Task: estimate the r2SCAN+D3(BJ)-ATM result for orthorhombic ordered Hf$_{0.25}$Ti$_{0.75}$O$_2$ in Immm (+1.6% uniaxial strain parallel to [100]) (remark: doubtful).
Answer: mean electron effective mass 1.10 m_e

Q: What does PBEsol+DMFT give for La2NiO4 in I4/mmm (remark: not the ground state)?
A: The largest lasting moment of a d shell in the paramagnet is 1.826 μB and the largest instantaneous moment of a d shell is 1.880 μB.

Task: estimate the PET-OMat-S (machine-learned potential) result for zinc-blende Si$_{0.5}$Ge$_{0.5}$ (+1% uniaxial strain parallel to [001]).
Answer: volume 22 Å³/atom

Q: What does rVV10 give for SiH3BrClF in Pnma?
A: The formation energy is -0.6 eV/atom.

Task: estimate the PBEsol result for monoclinic TlCrIO$_6$ in C2 (ferromagnetic alignment).
Answer: volume 15 Å³/atom

Task: estimate the PBEsol result for Pu2O2S in P-3m1 (+0.8% uniaxial strain along [0001]).
Answer: lowest optical phonon at the zone centre (negative if imaginary) 79.74 cm⁻¹

Task: estimate the PBEsol result for trigonal PbCdS$_2$ in P3m1 (at p = 0.5 GPa).
Answer: mean electron effective mass 0.39 m_e

Q: What does OFR2 give for tetragonal Mn$_4$Fe$_3$Ni in P-4m2 (remark: doubtful)?
A: The net magnetic moment is 0.3 μB/atom.